Simulation summary

DD-PBE0 on HSE06 geometries predicts that a vacancy of Al in alpha-Al2O3 (R-3c) (charge 0, spin 3/2, about C3 symmetry, nucleus: Al with 6 O at 1.86 to 1.97 Å, 3.0 Å from the atom with the most spin, mean of 3 alike) (remark: the ground state is unsure) has a quadrupole coupling eQVzz/h of ²⁷Al of 1.42 MHz and a net spin on the atom (in its Voronoi cell) of -0.002 electrons.
HSE06 predicts that an Al interstitial in AlN (aluminum nitride) (charge 0, spin 1/2, about Cs symmetry, nucleus: Al with 4 N at 1.87 to 1.91 Å, 2.83 Å from the atom with the most spin) has a quadrupole coupling eQVzz/h of ²⁷Al of -2.33 MHz, a field-gradient asymmetry η of 0.06, a net spin on the atom (in its Voronoi cell) of 0.008 electrons, a net s spin on the atom (in its PAW sphere) of 0.002 electrons, a net p spin on the atom (in its PAW sphere) of 0.002 electrons and a net d spin on the atom (in its PAW sphere) of 0.001 electrons.
DD-PBE0 on HSE06 geometries predicts that the Al-vacancy pair (Al_Zn–v_Zn) in ZnO (zinc oxide) (charge 0, spin 1/2, about C1 symmetry, nucleus: Al with 4 O at 1.73 to 1.80 Å, part of the defect, 5.26 Å from the atom with the most spin) has a quadrupole coupling eQVzz/h of ²⁷Al of -6.18 MHz and a net spin on the atom (in its Voronoi cell) of 0.000 electrons.